## Ga2Zn8Au (space group C2/m)
r²SCAN results
calculated fundamental gap including spin–orbit effects: 0.00 eV

## InPt4Pr (space group F-43m)
r²SCAN results
remark: 4f levels left out
calculated fundamental gap including spin–orbit effects: 0.00 eV

## La2CuAu3Al4 (space group P-4m2)
r²SCAN results
calculated fundamental gap including spin–orbit effects: 0.00 eV

## CaIrGaSn (space group C2/m)
r²SCAN results
calculated fundamental gap including spin–orbit effects: 0.00 eV

## Tl3ScCr2Se6 (space group C2/m)
r²SCAN results
calculated fundamental gap including spin–orbit effects: 0.00 eV

## Cu2IrSr (space group R-3m)
r²SCAN results
calculated fundamental gap including spin–orbit effects: 0.00 eV

## SnCaNa2Te4 (space group P2/m)
HSE results
calculated fundamental gap including spin–orbit effects: 0.00 eV

## Pu3HgK4O12 (space group Im-3m)
r²SCAN results
calculated fundamental gap including spin–orbit effects: 0.00 eV

## Sn2Ni9Fe (space group P4/mmm)
r²SCAN results
calculated fundamental gap including spin–orbit effects: 0.00 eV

## ZnTiHf4 (space group P4/mmm)
r²SCAN results
calculated fundamental gap including spin–orbit effects: 0.00 eV

## Mn4Pt15Zn (space group P4/mmm)
r²SCAN results
calculated fundamental gap including spin–orbit effects: 0.00 eV

## Ni2RuIr (space group Cm)
r²SCAN results
calculated fundamental gap including spin–orbit effects: 0.00 eV

## Hf3Ni2CuAl3 (space group P-62m)
r²SCAN results
calculated fundamental gap including spin–orbit effects: 0.00 eV

## AuRuTa2 (space group I4/mmm)
r²SCAN results
calculated fundamental gap including spin–orbit effects: 0.00 eV

## IrCa2P2 (space group C2/m)
HSE results
calculated fundamental gap including spin–orbit effects: 0.00 eV

## L12 Pt3Cr
r²SCAN results
calculated fundamental gap including spin–orbit effects: 0.00 eV